{"formula": "Ti3Nb2B6", "sg": "Cmmm", "xc": "r2SCAN", "incompressibility [GPa]": 248}
{"formula": "MoBe3", "sg": "R-3m", "xc": "G₀W₀@r2SCAN", "G0W0 electron lifetime at 2 eV [fs]": 8.9, "G0W0 electron inelastic mean free path at 2 eV [nm]": 3.4, "G0W0 electron inelastic mean free path at 5 eV [nm]": 0.9, "G0W0 quasiparticle lifetime of holes 2 eV below the Fermi level [fs]": 11.6, "hot-hole inelastic mean free path λ_h at 2 eV from one-shot GW [nm]": 3.5}
{"formula": "SrV2O5", "sg": "Pmmn", "case": "gap: own, wavelength: 633, thickness: 200", "xc": "r2SCAN+U", "theoretical absorption onset relative to the band gap [eV]": 0.09, "theoretical Kane energy E_P of the lowest direct interband transition [eV]": 0.00, "refractive index at 633 nm": 2.26, "Δn at 633 nm": 0.142}
{"formula": "Ba2Rh3Sn", "sg": "R-3m", "xc": "r2SCAN+rVV10", "calculated density [g/cm³]": 8.96, "formation energy ΔE_cp relative to the most competing phases [meV per atom]": -17, "cohesive energy [eV/atom]": 4.67, "DOS at E_F [per eV per atom]": 0.50}
{"formula": "Nd2Mn3Cu9As7", "sg": "P-6", "xc": "r2SCAN, with independent particles", "imaginary part of the film's refractive index at 193 nm": 2.23, "193 nm refractive index (RI) of the film": 1.92}
{"formula": "SrCu(AsO4)F", "sg": "P212121", "xc": "r2SCAN+U", "remark": "the magnetic order is undecided", "magnetic moment per atom [Bohr magnetons per atom]": 0.00}
{"formula": "BaCaZr2O6", "sg": "Imm2", "xc": "HSE06", "theoretical smallest direct gap [eV]": 5.31}
{"formula": "Ca2Al3Ge", "sg": "R-3m", "xc": "r2SCAN+rVV10", "shear modulus of elasticity [GPa]": 47, "Young's modulus E [GPa]": 114}
{"formula": "pyrite-type PdAs2", "xc": "anisotropic Eliashberg theory in r2SCAN", "anisotropic Migdal–Eliashberg critical temperature T_c calculated with r²SCAN [K]": 0.0}
{"formula": "Ca6In2O", "sg": "Fm-3m", "xc": "r2SCAN", "calculated density [g/cm³]": 3.29, "formation energy ΔE_cp relative to the most competing phases [meV per atom]": 46, "cohesive energy [eV/atom]": 3.25, "DOS at E_F [per eV per atom]": 0.50}
{"formula": "Mg2Sn3O8", "sg": "P63mc", "xc": "r2SCAN, from the elastic constants", "v_L (polycrystal) [km/s]": 6.20, "polycrystalline transverse sound velocity [km/s]": 3.35, "Debye temperature (T_D) derived from the elastic tensor [K]": 473}
{"formula": "Sc2MgCu3", "sg": "P-3m1", "xc": "r2SCAN", "magnetic moment per atom [Bohr magnetons per atom]": 0.00}